DFT results

r2SCAN run on Ni5Pt4 (I4/mmm) finished: Pt magnetic moment = 0.37 μ_B
r2SCAN run on HfMoNb2 (P4/mmm) finished: reflectance at 450 nm = 57 %, reflectance at 550 nm = 58 %, reflectance at 633 nm = 61 %, reflectance at 650 nm = 62 %
r2SCAN+rVV10 run on Rb2YNpS4 (P2/m) finished: ΔEf = -2.0 eV atom⁻¹
r2SCAN+rVV10 run on KS2Sb (P2/c) finished: n(K 3p) per atom summed over filled states = 6.0, normalized first moment of the occupied K 3p projected density of states about the VBM = -12.88 eV, n(Sb 5s) per atom summed over filled states = 1.8, normalized first moment of the occupied Sb 5s projected density of states about the VBM = -8.11 eV, n(Sb 5p) per atom summed over filled states = 2.5, n(S 3p) per atom summed over filled states = 4.8
r2SCAN+U run on F8Rb3W (Cmc21) finished: hole effective mass along b = 33 m_e
r2SCAN+rVV10 run on Sr2PtAs3 (Fmmm) finished: volume-specific absorption cross-section σ_abs/V of a small sphere in H₂O (400–700 nm) = 11 μm²/μm³, volume-specific absorption cross-section σ_abs/V of a small sphere in H₂O (700–1350 nm) = 6.6 μm²/μm³
r2SCAN run on AgF6Zn (R-3) finished: cell volume per atom = 13 Å³/atom
r2SCAN+rVV10 run on C9H10ClNO (P-1) finished: elastic constant C24 = 1.4 GPa, elastic constant C25 = -1.2 GPa, elastic constant C26 = -3.0 GPa, elastic constant C34 = -4.9 GPa, elastic constant C35 = -1.1 GPa, elastic constant C36 = 3.4 GPa